DFT results

IrIn6 (P4/mmm), -1.5% biaxial strain in the (110) plane by r²SCAN => DOS near E$_F$ (about ±0.2 eV) 0.442 states/eV per atom, ΔE vs. the undeformed cell 0.385 meV atom⁻¹, mean biaxial stress (tension positive) -0.607 GPa
NiTaF$_6$ (Fm-3m, No. 225) by PBEsol (remark: doubtful; without LO-TO splitting) => top zone-centre optical mode 618 cm-1
Sr$_2$WAlO$_6$ (Fm-3m, No. 225) by SG4 => volume 11.5 Å3/atom
beta-ZrSi (Cmcm, No. 63), biaxial ε$_∥$ = +2%, (010) plane by WC => DOS near E$_F$ (about ±0.2 eV) 0.316 states/eV per atom
CaFeOS (P2$_1$, No. 4), biaxial ε$_∥$ = -2.4%, (100) plane by LDA => highest spin moment of any atom 3.337 μB
Lu4O4HF3 (Pm) by PBEsol => S-wave velocity of the polycrystalline material 2.631 km/s, θ$_D$ from the mean sound velocity 381.0 K
cubic francium silver gallium fluoride (Fr2AgGaF6) (Fm-3m), -1.5% equibiaxial strain in (111) by HSE06 => computed VBM–CBM gap 4.83 eV
MgRuGa (Pmmm, No. 47), biaxial ε$_∥$ = +1.6%, (100) plane by vdW-DF-C09 => DOS near E$_F$ (about ±0.2 eV) 0.670 states/eV per atom, ⟨v$_F$⟩ 4.163 10⁵ m/s, ΔE vs. the undeformed cell 4.466 meV atom⁻¹, mean biaxial stress (tension positive) 2.094 GPa
sudovikovite (PtSe$_2$), under uniaxial strain of +1.5% in the [11-20] direction by HSE12s+SOC => DOS near E$_F$ (about ±0.2 eV) 0.098 states/eV per atom
SnGeSe$_3$ (R-3, No. 148) by HSE06 (remark: doubtful: it includes the strain energy of another functional's geometry) => ΔE$_f$ -0.12 eV per atom
Ga$_3$N$_2$Sb (Cm, No. 8) by r²SCAN => volume 16.3 Å3/atom
V3Zn4 (P6/mmm) by PBEsol => lowest zone-center optical phonon frequency (negative if imaginary) 89.70 cm-1
Sn$_3$TeS$_3$Se$_2$ (P3m1, No. 156) by optB88-vdW => volume 26.5 Å3/atom
Ba$_3$As$_6$N$_8$O$_6$ (P-3, No. 147) by r²SCAN => volume 14.9 Å3/atom
BaSrCa$_2$Zn (P4/mmm, No. 123) by PBEsol => volume 42.6 Å3/atom
Rb2Zn2OSe2 (C2/m), +2% uniaxial strain along [100] by r2SCAN+D3(BJ) => ΔE vs. the undeformed cell 2.654 meV atom⁻¹, uniaxial stress (+ tensile, − compressive) 1.798 GPa